gas-phase reaction YBr3 → YBr2 + Br by PBE0-D3(BJ) => Y-Br distance to the leaving ligand in the reactant 2.580 Å, total Wiberg-Mayer bond order to the leaving ligand 0.99, relaxed force constant of the bond that breaks 168 N/m, Bader charge on the leaving ligand in the reactant -0.69 e, electronic dissociation energy to unrelaxed fragments 462 kJ/mol